Compound, Symmetry, Theory, Result
Ba2Sr6MnTi7O24, Cmm2, r²SCAN+U, average Bader volume of Ba 19.7 Å³; average Bader volume of Sr 15.5 Å³; average Bader volume of Mn 6.7 Å³; average Bader volume of Ti 6.7 Å³; average Bader volume of O 12.3 Å³
C20H14F4N4O2, P-1, r²SCAN+rVV10, effective mass of holes in a direction inclined at 17° to [1−10] 6.8 m0; effective mass of holes in a direction inclined at 15° to [11−1] 20 m0; effective mass of holes in a direction inclined at 14° to [111] 37 m0
Rh7Pt5, C2/m, r2SCAN meta-GGA, interband contribution to ε_2 at 3 eV 13; interband contribution to ε_2 at 5 eV 4.0
Ca2GaGe, P2_1/m, r2SCAN meta-GGA, interband contribution to ε_2 at 3 eV 13; interband contribution to ε_2 at 5 eV 6.4
C7H6HgI2N2, P2_1/c, r²SCAN+rVV10, calculated minimum direct band gap 2.68 eV; calculated E_g^SOC 2.55 eV
Hf6IrTe2, P-62m, r2SCAN meta-GGA, interband contribution to ε_2 at 3 eV 16; interband contribution to ε_2 at 5 eV 9.8
CuHg(SeO3)2, P2_1/c, r2SCAN meta-GGA, conduction-band density-of-states effective mass 16 m0; effective density of states for electrons at T = 300 K 1.6e+21 cm^-3; E(next same-spin CB) − E(lowest CB) 0.00 eV; hole effective mass m_h* 13 m0; valence-band density-of-states effective mass 6.3 m0; valence-band effective DOS at 300 K 4e+20 cm^-3
CsBaNbSe4, P2_1/m, r²SCAN+rVV10, average Bader volume of Cs 39.5 Å³; average Bader volume of Ba 28.0 Å³; average Bader volume of Nb 15.5 Å³; average Bader volume of Se 40.2 Å³
Sm10S19, P4_2/n, r2SCAN meta-GGA, average electron effective mass 0.40 m0
Li2Tl2US4, C2/m, r2SCAN meta-GGA, magnitude of the U spin magnetic moment with spin-orbit coupling 1.74 μB; total spin magnetic moment with spin-orbit coupling 1.86 μB per formula unit
RbDy(SeO4)2, P-3, r2SCAN meta-GGA, m* of holes parallel to the (001) plane 9.0 m0; m_h* (∥ c) 12 m0
YFe2CmO6, Pmc21, r²SCAN+U, energy above the hull (EAH) 3 meV/atom; volumetric mass density 7.80 g/cm^3; total magnetic moment 0.00 μB per formula unit; heat of formation with spin-orbit effects included -2.784 eV per atom
TlYHgS3, Cmcm, r²SCAN+rVV10, energy above the hull (EAH) 57 meV/atom; cohesive energy E_c 3.96 eV per atom; volumetric mass density 6.28 g/cm^3; heat of formation with spin-orbit effects included -1.163 eV per atom
ordered Cu2Te2.5Se0.5, Pmmn, r2SCAN meta-GGA, formation energy from the elements -0.01 eV per atom
Sr3In9Sn2, Immm, r2SCAN meta-GGA, plasma frequency 3.92 eV; rms Fermi velocity ⟨v_F²⟩^(1/2) 6.50 ×10⁵ m/s; product of resistivity and mean free path 22.7 ×10⁻¹⁶ Ω m²; min. plasma freq. 3.76 eV; plasma frequency along the direction where it is highest 4.10 eV; best-axis ρλ 21.0 ×10⁻¹⁶ Ω m²
SrCu5In2, Immm, r2SCAN meta-GGA, mean atomic volume 18.4 Å^3/atom